Calculated properties

Within PET-OMAD-S (machine-learned potential), CaMgAgGa (F-43m) is found to have a bulk modulus of 48 GPa.
Within HSE06, SrTiPt (P4/nmm) is found to have a bulk modulus of 46 GPa.
Within MACE-MPA-0 (machine-learned potential), CuHg2AlS4 (I-42m) is found to have a bulk modulus of 59 GPa.
Ti4CN3 (P-3m1) was studied in PET-OMat-S (machine-learned potential), where its bulk modulus equals 255 GPa.
Within PBEsol, ZnInAsSe (R3m) is found to have a bulk modulus of 58 GPa.
HfNiC (P-62m) was studied in SevenNet-l3i5 (machine-learned potential), where its bulk modulus equals 269 GPa.
Within PBEsol, Au2CdSiSe2Te2 (C2) is found to have a bulk modulus of 33 GPa.
Within HSE06, ZrNbMo (P3m1) is found to have a bulk modulus of 161 GPa.
Ba2SrAu3O6 (C2/m) was studied in PBEsol, where its bulk modulus equals 55 GPa.
Ta2Ru2PtCo3 (C2/m) was studied in HSE06, where its bulk modulus equals 287 GPa.
Ge3La2S6 (R3m) was studied in rVV10, where its bulk modulus equals 31 GPa.
InAsO4 (indium orthoarsenate) (I4_1/amd) was studied in PBEsol, where its bulk modulus equals 139 GPa.
Within PBEsol, B4AsP3 (P-43m) is found to have a bulk modulus of 162 GPa.
ordered HfS1.5Se0.5 (C2/m) was studied in rVV10, where its bulk modulus equals 36 GPa.
Within PBEsol, ordered Ba0.5Sr0.5SeO4 (P-3m1) is found to have a bulk modulus of 48 GPa.
Ba3ZrSnPbO9 (P3m1) was studied in PBEsol, where its bulk modulus equals 145 GPa.